When the (11-20) surface of BaCu2Al (R-3m) (12.8 Å film) is calculated with BEEF-vdW (remark: doubtful: it includes the strain energy of another functional's geometry), the surface energy is 0.87 J/m2. When the (110) surface plane of tetragonal LaZnSi (I4₁md) (6.0 Å slab) is calculated with r²SCAN+SOC (remark: doubtful: it includes the strain energy of another functional's geometry), the surface energy is 1.14 J/m2. When the (110) surface of HfNb2CN2 (I4mm) (11.1 Å film) is calculated with hybrid DFT (HSE06) (remark: doubtful: it includes the strain energy of another functional's geometry), the surface energy is 1.45 J/m2. When the (112̄0) surface plane of trigonal Ag₂Al₇ (P3̄1m) (10.2 Å slab) is calculated with DFT-PBEsol, the surface energy is 1.04 J/m2.